{"formula": "Mn3AlC", "sg": "Pm-3m", "xc": "r2SCAN, from the optical spectrum", "plasma energy of the free electrons [eV]": 2.28}
{"formula": "CaCu5-type LaNi5", "sg": "P6/mmm", "xc": "r2SCAN", "density [g/cm³]": 8.56, "energy above competing phases [meV/atom]": -33, "cohesive energy [eV/atom]": 4.77, "states at Fermi level [per eV per atom]": 0.70, "measured": "density 8.3 g/cm³ (298 K, as-cast)"}
{"formula": "ScSbS3", "sg": "P21/m", "xc": "r2SCAN+D4", "density [g/cm³]": 3.74, "energy above competing phases [meV/atom]": 48}
{"formula": "Hg2ZnTe2S", "sg": "Cmc21", "xc": "perturbation theory (r2SCAN)", "electronic permittivity, as AMSET was given it": 10.2}